The recoil ejection of H from the surface of Ge(100)-(2×1):SH,H (one SH and one H per dimer, same-side SH ordering along the row) (individual trajectory of hydrogen recoiling perpendicularly outward from 0.89 Å below the slab's highest atom, initial kinetic energy 3.314 eV, 1 H–Ge bond to the surface, 0 K, 1.28 nm² cell) was studied in r2SCAN molecular dynamics, where its maximum restoring force F<sub>max</sub> on H equals 2.69 eV/Å, its hydrogen height increase Δh at peak force equals 0.53 angstrom, its trajectory angle to the surface normal upon detachment of the hydrogen equals 28 deg, its in-plane E<sub>k</sub> of the H recoil as it escapes the surface equals 0.05 eV, its kinetic energy E<sub>k</sub> of the slab as the hydrogen atom comes free of the surface equals 0.03 eV and its max. displacement in the slab as the H gets clear equals 0.04 angstrom.

The recoil ejection of H from the surface of initially bare α-quartz SiO2(0001), closed by siloxane bridges, then modified (added HCl: 3.5 per nm²) (kick along the outward normal to the H atom, which has 1 H-O bond to the surface and is outermost, 1.44 nm² cell at 0 K, one trajectory after a recoil of 5.906 eV) was studied in r2SCAN molecular dynamics, where its maximum restoring force F<sub>max</sub> on H equals 6.08 eV/Å, its hydrogen height increase Δh at peak force equals 0.44 angstrom, its trajectory angle to the surface normal upon detachment of the hydrogen equals 32 deg, its in-plane E<sub>k</sub> of the H recoil as it escapes the surface equals 0.10 eV, its kinetic energy E<sub>k</sub> of the slab as the hydrogen atom comes free of the surface equals 0.08 eV and its max. displacement in the slab as the H gets clear equals 0.16 angstrom.

The recoil ejection of H from the surface of H/Si<sub>0.5</sub>Ge<sub>0.5</sub>(100)-(2×1) (1 H per dimer atom) + HCl (3.3 nm⁻²) (individual trajectory of hydrogen recoiling perpendicularly outward from 2.10 Å below the slab's highest atom, initial kinetic energy 3.337 eV, 1 H–Ge bond to the surface, 0 K, 1.22 nm² cell) was studied in r2SCAN molecular dynamics, where its maximum restoring force F<sub>max</sub> on H equals 2.71 eV/Å, its hydrogen height increase Δh at peak force equals 0.53 angstrom, its trajectory angle to the surface normal upon detachment of the hydrogen equals 30 deg, its in-plane E<sub>k</sub> of the H recoil as it escapes the surface equals 0.04 eV, its kinetic energy E<sub>k</sub> of the slab as the hydrogen atom comes free of the surface equals 0.02 eV and its max. displacement in the slab as the H gets clear equals 0.06 angstrom.